DFT results

bare Rh(111) surface, reaction [C6H5N]H* + Ru(EtCp)2 → [C6H5N]Ru(EtCp)* + EtCpH (Ru(EtCp)2 = bis(ethylcyclopentadienyl)ruthenium) at a full inhibitor layer of aniline (bound by aniline → C6H6N* + ½ H2; 3.0 per nm²), less one molecule per cell,, 0.99 nm² periodic slab, gas held at 10 Pa by transition-state theory on rev-vdW-DF2//r2SCAN+rVV10 (remark: not checked against measurements; an unconfirmed saddle; its electronic state is in doubt; r2SCAN+rVV10's magnetism here may be an artefact; the separated products may be too high; with estimated vibrations) → log10 of the net rate per site in s⁻¹, ignoring competing reactions (150 °C) -17.0, log10 of the net rate per site in s⁻¹, ignoring competing reactions (250 °C) -14.0, log10 of the net rate per site in s⁻¹, ignoring competing reactions (350 °C) -11.9
bare W(110) surface, reaction HfCl4 → HfCl3* + Cl* at a full inhibitor layer of (3-aminopropyl)triethoxysilane (bound by APTES → SiC7H18NO2* + C2H5O*; 1.3 per nm²), 1.48 nm² periodic slab, gas held at 10 Pa by transition-state theory on optB88-vdW//r2SCAN+rVV10 (remark: not checked against measurements; from a constrained structure, not a true saddle; the inhibitors move aside, over an unknown barrier; the product can fall back, so it assumes a further step that takes 1 s; the reference layer relaxed to a lower form; the top may be a constrained point on the way into the layer; with estimated vibrations) → log10 of the net rate per site in s⁻¹, ignoring competing reactions (150 °C) -2.8, log10 of the net rate per site in s⁻¹, ignoring competing reactions (250 °C) -3.0, log10 of the net rate per site in s⁻¹, ignoring competing reactions (350 °C) -4.6
TiN(111) + 1 ML O (next-layer N sites) + 1/3 ML H (on O), reaction O-H* + CoCp(CO)2 → O-Co(CO)2* + CpH (CoCp(CO)2 = dicarbonyl(cyclopentadienyl)cobalt), 0.93 nm² periodic slab, gas held at 10 Pa by transition-state theory on r2SCAN+rVV10 (remark: this method missed its lab check on sticking probabilities; a structure isn't fully relaxed; an approximate top, which may be no true saddle; its electronic state is in doubt; the path was followed in a higher electronic state) → log10 of the net rate per site in s⁻¹, ignoring competing reactions (150 °C) -1.8, log10 of the net rate per site in s⁻¹, ignoring competing reactions (250 °C) -1.0, log10 of the net rate per site in s⁻¹, ignoring competing reactions (350 °C) -0.6, log10 of the net rate per site in s⁻¹, ignoring competing reactions (450 °C) -0.4
bare Ru(0001), reaction [C5H14NSi]* + NiCp2 → C5H5* + [C5H14NSi]Ni(C5H5)* (NiCp2 = bis(cyclopentadienyl)nickel) at a full inhibitor layer of (dimethylamino)trimethylsilane (bound by SiMe3(NMe2) → SiC5H14N* + ½ H2; 1.9 per nm²), 1.57 nm² cell, gas at 10 Pa by transition-state theory on rev-vdW-DF2//r2SCAN+rVV10 (remark: not checked against measurements; from a constrained structure, not a true saddle; the final products' energy is unknown; with estimated vibrations) → log10 of the net rate per site in s⁻¹, ignoring competing reactions (150 °C) -36.4, log10 of the net rate per site in s⁻¹, ignoring competing reactions (250 °C) -30.0, log10 of the net rate per site in s⁻¹, ignoring competing reactions (350 °C) -25.5
bare Cu(111) surface, reaction [C4H9S]* + Co(CO)3(NO) → [C4H9S]Co(CO)2(NO)* + CO at a full inhibitor layer of butanethiol (bound by BuSH → C4H9S* + ½ H2; 6.1 per nm²), 1.48 nm² periodic slab, gas held at 10 Pa by transition-state theory on r2SCAN+rVV10 (remark: not checked against measurements; from a constrained structure, not a true saddle; the final products' energy is unknown; with estimated vibrations) → log10 of the net rate per site in s⁻¹, ignoring competing reactions (150 °C) -38.8, log10 of the net rate per site in s⁻¹, ignoring competing reactions (250 °C) -31.4, log10 of the net rate per site in s⁻¹, ignoring competing reactions (350 °C) -26.4
Al2O3 (amorphous, 7.2 surface F per nm²), reaction F* + HfCl4 → Cl* + HfFCl3, 1.11 nm² periodic slab, gas held at 10 Pa by transition-state theory on rev-vdW-DF2//r2SCAN+rVV10 (remark: this method missed its lab check on sticking probabilities; a higher saddle may lie on the way; a lower path may exist; includes a rearrangement of the surface; one patch of a glass that a learned potential made; other bonds change too; the product can fall back, so it assumes a further step that takes 1 s; the saddle may be that of another motion; the slab has a lower form) → log10 of the net rate per site in s⁻¹, ignoring competing reactions (150 °C) 3.9, log10 of the net rate per site in s⁻¹, ignoring competing reactions (250 °C) 3.4, log10 of the net rate per site in s⁻¹, ignoring competing reactions (350 °C) 2.8, log10 of the net rate per site in s⁻¹, ignoring competing reactions (450 °C) 2.4
germanium (100) surface, 2×1 dimer reconstruction, with one hydrogen atom on each dimer atom, reaction Ru(EtCp)2 → Ru(EtCp)* + EtCp* (with further changes of bonds; Ru(EtCp)2 = bis(ethylcyclopentadienyl)ruthenium), 1.28 nm² periodic slab, gas held at 10 Pa by transition-state theory on rev-vdW-DF2//r2SCAN+rVV10 (remark: this method missed its lab check on sticking probabilities; a lower path may exist; other bonds change too; with estimated vibrations) → log10 of the net rate per site in s⁻¹, ignoring competing reactions (150 °C) -28.7, log10 of the net rate per site in s⁻¹, ignoring competing reactions (250 °C) -23.2, log10 of the net rate per site in s⁻¹, ignoring competing reactions (350 °C) -19.4, log10 of the net rate per site in s⁻¹, ignoring competing reactions (450 °C) -16.6
OH-covered wurtzite CoO(0001) (5.7 bridging OH/nm²) as a model for the native oxide on Co, reaction [C6H5N]H* + MoO2Cl2 → [C6H5N]MoOCl2(OH)* at a full inhibitor layer of aniline (bound by aniline + OH* → C6H6N* + H2O; 3.6 per nm²), 1.40 nm² periodic slab, gas held at 10 Pa by transition-state theory on rev-vdW-DF2//r2SCAN+rVV10 (remark: not checked against measurements; an unconfirmed saddle; its electronic state is in doubt; other bonds change too; the product can fall back, so it assumes a further step that takes 1 s; this method nearly closes the oxide's gap; with estimated vibrations) → log10 of the net rate per site in s⁻¹, ignoring competing reactions (250 °C) -9.5, log10 of the net rate per site in s⁻¹, ignoring competing reactions (400 °C) -6.6, log10 of the net rate per site in s⁻¹, ignoring competing reactions (550 °C) -7.5
a-Si3N4 with 4.3 NH2/nm² and 4.3 NH/nm², reaction N-H* + Ru(EtCp)(NC4H4) → N-Ru(EtCp)* + pyrrole (Ru(EtCp)(NC4H4) = (ethylcyclopentadienyl)(pyrrolyl)ruthenium), 1.16 nm² periodic slab, gas held at 10 Pa by transition-state theory on rev-vdW-DF2//r2SCAN+rVV10 (remark: this method missed its lab check on sticking probabilities; an upper limit; its edge-sharing tetrahedra may be unusually reactive; one patch of a glass that a learned potential made; the slab has a lower form) → log10 of the net rate per site in s⁻¹, ignoring competing reactions (150 °C) -5.6, log10 of the net rate per site in s⁻¹, ignoring competing reactions (250 °C) -4.8, log10 of the net rate per site in s⁻¹, ignoring competing reactions (350 °C) -4.3, log10 of the net rate per site in s⁻¹, ignoring competing reactions (450 °C) -3.9
bare tetragonal W2N(001), of the β-Mo2N type, reaction Ru(tmm)(CO)3 → Ru(tmm)(CO)2* + CO* (Ru(tmm)(CO)3 = tricarbonyl(trimethylenemethane)ruthenium), 1.46 nm² cell, gas at 10 Pa by transition-state theory on r2SCAN+rVV10 (remark: this method missed its lab check on sticking probabilities; an unconfirmed saddle; the adsorbed molecule has a nearly broken bond; the product can fall back, so it assumes a further step that takes 1 s; the saddle may be that of another motion; the slab has a lower form; with estimated vibrations) → log10 of the net rate per site in s⁻¹, ignoring competing reactions (150 °C) 3.6, log10 of the net rate per site in s⁻¹, ignoring competing reactions (250 °C) 3.0, log10 of the net rate per site in s⁻¹, ignoring competing reactions (350 °C) 2.5, log10 of the net rate per site in s⁻¹, ignoring competing reactions (450 °C) 2.2
amorphous MoO3 with 4.1 OH per nm² (a model of molybdenum's native oxide), carrying the product of O-H* + Ru(EtCp)(dmpd) → O-Ru(EtCp)* + Hdmpd, reaction Ru(EtCp)* + H2 → RuH(EtCp)* + H* (with that H on an atom that held the fragment), 1.46 nm² periodic slab, gas held at 10 Pa by transition-state theory on optB88-vdW//r2SCAN+rVV10 (remark: not checked against measurements; from a constrained structure, not a true saddle; one patch of a glass that a learned potential made; the precursor's own reaction is doubtful; the product can fall back, so it assumes a further step that takes 1 s; with estimated vibrations) → log10 of the net rate per site in s⁻¹, ignoring competing reactions (150 °C) -10.3, log10 of the net rate per site in s⁻¹, ignoring competing reactions (250 °C) -10.3, log10 of the net rate per site in s⁻¹, ignoring competing reactions (350 °C) -10.3, log10 of the net rate per site in s⁻¹, ignoring competing reactions (450 °C) -10.3
amorphous WO3 with an OH density of 4.1 nm⁻², as a model of native W oxide, reaction O-H* + Mo(MeCp)(CO)2(NO) → O-Mo(CO)2(NO)* + MeCpH (Mo(MeCp)(CO)2(NO) = dicarbonyl(methylcyclopentadienyl)(nitrosyl)molybdenum), 1.46 nm² periodic slab, gas held at 10 Pa by transition-state theory on r2SCAN+rVV10 (remark: this method missed its lab check on sticking probabilities; a lower path may exist; one patch of a glass that a learned potential made) → log10 of the net rate per site in s⁻¹, ignoring competing reactions (150 °C) -1.5, log10 of the net rate per site in s⁻¹, ignoring competing reactions (250 °C) -1.5, log10 of the net rate per site in s⁻¹, ignoring competing reactions (350 °C) -1.5, log10 of the net rate per site in s⁻¹, ignoring competing reactions (450 °C) -1.4
aminated (001) facet of monoclinic HfO2 with bridge sites occupied by NH2 at 3.8 groups/nm² and OH at 3.8 groups/nm², reaction Mo(CO)6 → MoC6O6* (in which its C bonds to the surface's O), 1.06 nm² periodic slab, gas held at 10 Pa by transition-state theory on HSE06-D3(BJ)//r2SCAN+rVV10 (remark: r2SCAN+rVV10 missed its lab check on sticking probabilities; the product can fall back, so it assumes a further step that takes 1 s; the slab has a lower form; with estimated vibrations) → log10 of the net rate per site in s⁻¹, ignoring competing reactions (150 °C) -9.4, log10 of the net rate per site in s⁻¹, ignoring competing reactions (250 °C) -10.4, log10 of the net rate per site in s⁻¹, ignoring competing reactions (350 °C) -11.1, log10 of the net rate per site in s⁻¹, ignoring competing reactions (450 °C) -11.5
amorphous SiO2 with 4.1 OH per nm², reaction RuCpEt(CO)2 → Ru(C5H5)Et(CO)* + CO (RuCpEt(CO)2 = dicarbonyl(cyclopentadienyl)(ethyl)ruthenium) at a full inhibitor layer of bis(dimethylamino)dimethylsilane (bound by SiMe2(NMe2)2 + H* → SiC4H12N* + C2H7N; 2.1 per nm²), less one molecule per cell,, 1.45 nm² cell, gas at 10 Pa by transition-state theory on optB88-vdW//r2SCAN+rVV10 (remark: not checked against measurements; a product has no bond to the surface, and might desorb; from a constrained structure, not a true saddle; one patch of a glass that a learned potential made; the reference layer relaxed to a lower form; the slab has a lower form; with estimated vibrations) → log10 of the net rate per site in s⁻¹, ignoring competing reactions (150 °C) -19.9, log10 of the net rate per site in s⁻¹, ignoring competing reactions (250 °C) -16.2, log10 of the net rate per site in s⁻¹, ignoring competing reactions (350 °C) -13.8
H-terminated Si0.5Ge0.5(100)-(2×1) (one H per dimer atom), reaction RuCp2 → Ru(C5H5)* + C5H5* (RuCp2 = bis(cyclopentadienyl)ruthenium), 1.22 nm² periodic slab, gas held at 10 Pa by transition-state theory on r2SCAN+rVV10 (remark: this method missed its lab check on sticking probabilities; a lower path may exist; one random arrangement of the alloy; other bonds change too; the product can fall back, so it assumes a further step that takes 1 s; the saddle covers only part of the step; with estimated vibrations) → log10 of the net rate per site in s⁻¹, ignoring competing reactions (150 °C) -31.0, log10 of the net rate per site in s⁻¹, ignoring competing reactions (250 °C) -27.4, log10 of the net rate per site in s⁻¹, ignoring competing reactions (350 °C) -25.0, log10 of the net rate per site in s⁻¹, ignoring competing reactions (450 °C) -23.3
bare Co(0001) surface, reaction Ru(acac)3 → Ru(acac)2* + acac* (Ru(acac)3 = tris(acetylacetonato)ruthenium), 1.47 nm² periodic slab, gas held at 10 Pa by transition-state theory on r2SCAN+rVV10 (remark: this method missed its lab check on sticking probabilities; crowded by its periodic images; from a constrained structure, not a true saddle; the adsorbed molecule has a nearly broken bond; the product can fall back, so it assumes a further step that takes 1 s; with estimated vibrations) → log10 of the net rate per site in s⁻¹, ignoring competing reactions (150 °C) 4.1, log10 of the net rate per site in s⁻¹, ignoring competing reactions (250 °C) 4.0, log10 of the net rate per site in s⁻¹, ignoring competing reactions (350 °C) 3.9, log10 of the net rate per site in s⁻¹, ignoring competing reactions (450 °C) 3.4
Si(100)-(2×1), with one H on each dimer atom, carrying the product of MoOF4 → MoOF4* (with new covalent bonds, with further changes of bonds), reaction MoF4(μ-O)* + H2 → MoHF3(μ-O)* + HF, 1.18 nm² periodic slab, gas held at 10 Pa by transition-state theory on r2SCAN+rVV10 (remark: not checked against measurements; a higher saddle may lie on the way; other bonds change too; the precursor's own reaction is doubtful; the saddle may be that of another motion) → log10 of the net rate per site in s⁻¹, ignoring competing reactions (150 °C) -4.8, log10 of the net rate per site in s⁻¹, ignoring competing reactions (250 °C) -3.0, log10 of the net rate per site in s⁻¹, ignoring competing reactions (350 °C) -1.7, log10 of the net rate per site in s⁻¹, ignoring competing reactions (450 °C) -0.8
clean (001) surface of C54-TiSi2, reaction C6H9* + H2 → hexyne + H* at a full inhibitor layer of 3-hexyne (bound by hexyne → C6H9* + H*; 2.6 per nm²), 1.57 nm² periodic slab, gas held at 10 Pa by transition-state theory on rev-vdW-DF2//r2SCAN+rVV10 (remark: r2SCAN+rVV10 missed its lab check on layers' densities and losses; other bonds change too; the slab has a lower form) → log10 of the net rate per site in s⁻¹, ignoring competing reactions (150 °C) -12.2, log10 of the net rate per site in s⁻¹, ignoring competing reactions (250 °C) -8.1, log10 of the net rate per site in s⁻¹, ignoring competing reactions (350 °C) -5.3, log10 of the net rate per site in s⁻¹, ignoring competing reactions (450 °C) -3.4
(110)-oriented Mo with a (2×1) superstructure of O in threefold hollows (one O per two surface Mo atoms), reaction Ru(EtCp)2 → C14H17Ru* + H* (by C-H scission, with the H going to the surface's O; Ru(EtCp)2 = bis(ethylcyclopentadienyl)ruthenium), 1.12 nm² periodic slab, gas held at 10 Pa by transition-state theory on r2SCAN+rVV10 (remark: this method missed its lab check on sticking probabilities; crowded by its periodic images; the product can fall back, so it assumes a further step that takes 1 s; with estimated vibrations) → log10 of the net rate per site in s⁻¹, ignoring competing reactions (150 °C) -2.7, log10 of the net rate per site in s⁻¹, ignoring competing reactions (250 °C) -4.8, log10 of the net rate per site in s⁻¹, ignoring competing reactions (350 °C) -6.3, log10 of the net rate per site in s⁻¹, ignoring competing reactions (450 °C) -7.4